First-principles data

ScGa3S6 (R-3) was studied in r²SCAN, where its signed distance to the hull of all other phases (positive above) equals 138 meV atom⁻¹.
Within r²SCAN, Mg2BaO3 (Cmc21) is found to have a signed distance to the hull of all other phases (positive above) of 90 meV atom⁻¹.
PbBa3Te4 (Pmmm) was studied in r2SCAN+rVV10 (remark: with spin-orbit coupling), where its signed distance to the hull of all other phases (positive above) equals 31 meV atom⁻¹.
In2Pt2K (I4/mmm) was studied in r2SCAN+rVV10, where its signed distance to the hull of all other phases (positive above) equals 66 meV atom⁻¹ and its N(EF) equals 0.50 per eV per atom.
rhombohedral Bi2Te3 (R-3m) was studied in r2SCAN+D4, where its signed distance to the hull of all other phases (positive above) equals -64 meV atom⁻¹.
Within HSE06, Pb5Zr3Ti2O15 (Cm) (remark: with spin-orbit coupling) is found to have a signed distance to the hull of all other phases (positive above) of 53 meV atom⁻¹.
Within r2SCANh, ordered Sn0.25Ge2.75N4 (Pm) (remark: with spin-orbit coupling) is found to have a signed distance to the hull of all other phases (positive above) of 36 meV atom⁻¹.
Within r2SCAN+rVV10, Pd2SbPo (P-6m2) (remark: with spin-orbit coupling) is found to have a signed distance to the hull of all other phases (positive above) of 52 meV atom⁻¹.
Within optB86b-vdW, HgAg2I2 (C2/m) (remark: with spin-orbit coupling) is found to have a signed distance to the hull of all other phases (positive above) of 57 meV atom⁻¹.
Within r²SCAN, Ir3GdB2 (P6/mmm) is found to have a signed distance to the hull of all other phases (positive above) of 9 meV atom⁻¹.
Within r²SCAN, Bi7Ga16CrS32 (I4) (remark: with spin-orbit coupling) is found to have a signed distance to the hull of all other phases (positive above) of 21 meV atom⁻¹.
Within r2SCAN+rVV10, TlRbSe3 (Cmc21) (remark: with spin-orbit coupling) is found to have a signed distance to the hull of all other phases (positive above) of 61 meV atom⁻¹.
Within r²SCAN, Ru48W15Y (Fmm2) (remark: with spin-orbit coupling) is found to have a signed distance to the hull of all other phases (positive above) of 36 meV atom⁻¹.
Within HSE06, Bi2O2Te (I4/mmm) (remark: with spin-orbit coupling) is found to have a signed distance to the hull of all other phases (positive above) of 45 meV atom⁻¹.
Within r²SCAN, Cd5Ag5Mg2 (C2/m) is found to have a signed distance to the hull of all other phases (positive above) of 15 meV atom⁻¹ and a N(EF) of 0.23 per eV per atom.
Within r2SCAN+rVV10, Au3Zr2 (P4/nmm) (remark: with spin-orbit coupling) is found to have a signed distance to the hull of all other phases (positive above) of 40 meV atom⁻¹.
AuSb2 (C2/c) was studied in r²SCAN (remark: with spin-orbit coupling), where its signed distance to the hull of all other phases (positive above) equals 38 meV atom⁻¹.
Au2NaSb2 (C2/m) was studied in r2SCAN+rVV10 (remark: with spin-orbit coupling), where its signed distance to the hull of all other phases (positive above) equals 33 meV atom⁻¹.
Within r²SCAN, Bi3InS6 (R3m) (remark: with spin-orbit coupling) is found to have a signed distance to the hull of all other phases (positive above) of 43 meV atom⁻¹.
Within r²SCAN, Bi8CuSi7O28 (P1) (remark: with spin-orbit coupling) is found to have a signed distance to the hull of all other phases (positive above) of 86 meV atom⁻¹.
InAu3Ag3 (P63/m) was studied in r²SCAN (remark: with spin-orbit coupling), where its signed distance to the hull of all other phases (positive above) equals 51 meV atom⁻¹.
Within r2SCANh, AuZn16Tl15Li16S32 (P1) (remark: with spin-orbit coupling) is found to have a signed distance to the hull of all other phases (positive above) of 66 meV atom⁻¹.
Within rev-vdW-DF2, 1T-TaTe2 (P-3m1) (remark: with spin-orbit coupling) is found to have a signed distance to the hull of all other phases (positive above) of 54 meV atom⁻¹.
Within r2SCANh, MgTm8Pb15Sb8O48 (P1) (remark: with spin-orbit coupling) is found to have a signed distance to the hull of all other phases (positive above) of 45 meV atom⁻¹.
AgGe3Te4 (Pm) was studied in r²SCAN (remark: with spin-orbit coupling), where its signed distance to the hull of all other phases (positive above) equals 51 meV atom⁻¹.
Within r2SCAN+rVV10, Al4Bi3As (I-42m) (remark: with spin-orbit coupling) is found to have a signed distance to the hull of all other phases (positive above) of 75 meV atom⁻¹.
Within r²SCAN, Co2WB4 (Immm) (remark: with spin-orbit coupling) is found to have a signed distance to the hull of all other phases (positive above) of 42 meV atom⁻¹.
Within r²SCAN, Bi5Ir2O12 (C2/m) (remark: with spin-orbit coupling) is found to have a signed distance to the hull of all other phases (positive above) of 55 meV atom⁻¹.
Pt2MgGe (Cmcm) was studied in r²SCAN (remark: with spin-orbit coupling), where its signed distance to the hull of all other phases (positive above) equals 54 meV atom⁻¹.
Within r2SCAN+rVV10, AuHg4Cu8Si3Te8Se8 (C2) (remark: with spin-orbit coupling) is found to have a signed distance to the hull of all other phases (positive above) of 71 meV atom⁻¹.
cubic GeTe was studied in r2SCAN+rVV10 (remark: with spin-orbit coupling), where its signed distance to the hull of all other phases (positive above) equals 53 meV atom⁻¹.
Within r²SCAN, SnCu4 (I4/m) (remark: with spin-orbit coupling) is found to have a signed distance to the hull of all other phases (positive above) of 51 meV atom⁻¹.